DFT results

GGA-PBE predicts that the (100) surface of HfZrAs4 (Pmn21) (7.3 Å film) (remark: doubtful) has a density of states N(E) averaged over approximately EF ± 0.2 eV of 0.246 states/eV per atom.
optB88-vdW predicts that the (0001) surface plane of Co2Fe (P-3m1) (6.2 Å film) has a density of states N(E) averaged over approximately EF ± 0.2 eV of 1.144 states/eV per atom, a degree of spin polarisation around EF of -67.50 % and a largest local spin magnetic moment μ_spin of 2.496 μB.
GGA-PBEsol gives indium (In) (I4/mmm) a density of states N(E) averaged over approximately EF ± 0.2 eV of 0.440 states/eV per atom and a mean magnitude of the group velocity on the Fermi surface of 15.18 10⁵ m/s.
WC predicts that LiPd2Sb (Fm-3m) has a density of states N(E) averaged over approximately EF ± 0.2 eV of 0.404 states/eV per atom and a mean magnitude of the group velocity on the Fermi surface of 8.003 10⁵ m/s.